Calculated properties

crystal	space group	case	method	result
vacancy-ordered double perovskite rubidium hexabromopalladate(111) surface	#225	-	r2SCAN+rVV10	surface energy 0.18 J/m2
tungsten diarsenide (WAs$_2$)	#12	-	r²SCAN	bulk modulus B$_0$ 160 GPa
Ge$_2$Se$_3$	#14	-	r2SCAN+rVV10	volumetric mass density 4.89 g/cm³; energy above the convex hull of competing phases 37 meV atom⁻¹; energy of cohesion 3.49 eV/atom
Nd$_3$Ni$_2$Sn$_7$(110) surface	#65	NM calculation	r²SCAN	surface energy 0.79 J/m2